Fe₃Mo₅N₈ (C2/m) was studied in r²SCAN, where its calculated band gap equals 0.00 eV.

Within HSE06, Ca₂FePdO₆ (P2₁/c) is found to have a calculated band gap of 0.54 eV.

Mg₂Ga₂Se₂S₃ (P1) was studied in HSE06, where its calculated band gap equals 3.33 eV.

Ba2Sn3O8 (C2/m) was studied in PBE0, where its calculated band gap equals 4.64 eV.